Calculated properties

Within MACE-MPA-0 (machine-learned potential), Sr3Bi2 (tristrontium dibismuthide) (R-3c, no. 167) is found to have a shear modulus (VRH average) of 5.51 GPa, a Young's modulus (Voigt–Reuss–Hill average) of 15.32 GPa, a C11 of 36.56 GPa, a C12 of 23.59 GPa, a C13 of 19.92 GPa and a C33 of 21.79 GPa.

Sc2Ga8Al (P4/mmm, no. 123) was studied in r2SCAN+SOC, where its density of states within about 0.4 eV of the Fermi energy equals 0.334 states/eV per atom.

Within HSE, ScNiPt3Au (R3m, no. 160) is found to have a V/N of 15.9 A^3/atom.

Nb2MoSi2 (P4/mbm, no. 127) was studied in HSE, where its density of states within about 0.4 eV of the Fermi energy equals 0.465 states/eV per atom.

Within LDA, neutral antisite Al on the Fe sublattice (AlFe) in Fe2Al3 (I4/mmm, no. 139) (25-atom cell, Fe-rich) (remark: doubtful: it includes the strain energy of another functional's geometry) is found to have a defect formation enthalpy ΔHf of 1.75 eV.

Within r²SCAN, the (100) surface of Nb5In2 (C2/m) (9.9 Å film) is found to have a WF of 3.70 eV.

Hg substituting for Ga (Hg_Ga) in V2Ni9Ga (P4/mmm, no. 123) (1 in 4) was studied in GAM, where its density of states within about 0.4 eV of the Fermi energy equals 0.998 states/eV per atom, its spin polarization P close to the Fermi level equals 15.72 % and its highest spin magnetic moment among all atomic sites equals 0.340 μB.

Within r²SCAN, Ga substituting for Si (GaSi) in BaSiSe3 (C2/m, no. 12) (1 in 8) is found to have a substitution energy of 0.88 eV.